Simulation summary

Crystal & Symmetry & System & experiment & Theory & Remark & Result \\
\hline
ZrMnY2S6 & R3 & ferromagnetic alignment & - & LDA & - & volume 21 Å³ per atom \\
Mg3STe2 & P3m1 & - & - & PET-OMAD-S (machine-learned potential) & - & volume 29 Å³ per atom \\
Ti2MgHfP2 & I4mm & - & - & PBEsol & - & volume 16 Å³ per atom \\
AgNCO & P21/m & - & - & r2SCAN & - & theoretical band-gap energy 3.4 eV \\
Ba9Ge4O & I4/m & - & - & HSE06 & - & a-axis lattice constant 13.51 Å; cell length c 5.582 Å; D_calc 5.026 g/cc; average distance from each atom to its closest neighbor 3.069 Å; shortest O–X distance (X in the first shell) 2.716 Å; largest O–ligand distance in the first coordination shell 2.791 Å \\
Zn3Pb5Se4Te4 & Cm & on the lattice of Zn3Hg5Se4Te4 & - & r2SCAN & - & median optical transition energy 2.978 eV \\
TiNaPO5 & C2/c & - & - & SevenNet-0+D3(BJ) (machine-learned potential) & - & volume 11 Å³ per atom \\
InZnSiN3 & Cc & in the ZnInGeN3 lattice & - & r2SCAN & - & effective mass of electrons 0.21 m_e \\
Ti2Sn3SSe9 & P3m1 & - & - & GW (G0W0 from HSE06) & - & theoretical Eg (direct) 1.105 eV \\
InCdPS & R3m & - & - & PET-OMAD-S (machine-learned potential) & - & formation energy per atom -0.4 eV atom⁻¹ \\
MgTe2O5 & C2/c & - & - & PBEsol & - & formation energy per atom -1.6 eV atom⁻¹ \\
Ge5Se7 & C2/m & uniaxial strain ε = +2% along [100] & - & r2SCAN & doubtful & density of electronic states g(E) within roughly 0.4 eV on either side of the Fermi level 0.254 states/eV per atom \\
ReWS2Se2 & P3m1 & - & - & r2SCAN+D3(BJ) & - & density of electronic states g(E) within roughly 0.2 eV on either side of the Fermi level 0.612 states/eV per atom \\
MgAuP & P63/mmc & at 8 GPa & - & PBEsol & - & volume 16 Å³ per atom \\
Nb2O5 & P-1 & pressure: 16 GPa & Nb2O5 (α): electron mass 4 m_e (oxygen-deficient, n-type, Seebeck effect) & HSE06+D3 & - & effective mass of electrons 1.19 m_e \\
PtSn2VSe8 & P3m1 & - & - & HSEsol & - & theoretical band-gap energy 0.0 eV \\
C12H14N4O6Hg & P-1 & in the C12H14N4O6Zn lattice & - & r2SCAN & - & theoretical band-gap energy 2.5 eV \\
VSSe & Cm & - & - & rev-vdW-DF2 & - & volume 18 Å³ per atom \\
HfOSe & P4/nmm & (110) in-plane biaxial strain of -1.5% & - & HSE06 & - & relative change in the (110) interplanar spacing 0.965 % \\
ordered Rb2Zn0.5Cd0.5Ge0.5Sn0.5 & Cm & - & - & MACE-MPA-0 (machine-learned potential) & - & lowest optical phonon frequency at Γ (imaginary shown as negative) 33.87 cm⁻¹ \\
μ-Mo6Fe7 & - & - & - & HSE06 & - & theoretical band-gap energy 0.0 eV \\
FePtO3 & R-3 & - & - & MACE-MPA-0 (machine-learned potential) & not the ground state & volume 12 Å³ per atom \\
Ta3PdAu2Zn6 & Cmmm & - & - & PBEsol & - & lowest optical phonon frequency at Γ (imaginary shown as negative) 48.28 cm⁻¹ \\
MgGeO3 & R32 & - & - & LMBJ & - & effective mass of electrons 0.42 m_e \\
CSe2 & P4_2/mnm & pressure: 1 GPa & - & r2SCAN+D4 & - & volume 27 Å³ per atom \\
ReMoTe4 & P-6m2 & pressure: 2 GPa & - & LDA & - & theoretical band-gap energy 0.0 eV \\
Mo3Ta2 & C2/m & - & - & rev-vdW-DF2 & - & density of electronic states g(E) within roughly 0.2 eV on either side of the Fermi level 0.555 states/eV per atom \\
ordered Sn0.25Ge0.625Si0.125 & Pmm2 & - & - & MGGAC & - & theoretical Eg (direct) 0.719 eV \\
InFe2Si & P4/mmm & alternating spin-up and spin-down (100) planes & - & PBEsol+SOC & - & net magnetic moment μ 0.0 μ_B/atom \\
SrNi2Sn2 & I4/mmm & - & - & PBEsol & - & theoretical band-gap energy 0.0 eV \\
Bi2La & Cmmm & - & - & RPA@r2SCAN & doubtful: it includes the strain energy of another functional's geometry & formation energy per atom -0.8 eV atom⁻¹ \\
C26H18N4Ni & Cmc2_1 & pressure: 4.5 GPa & - & TM & - & effective mass of electrons 2.04 m_e \\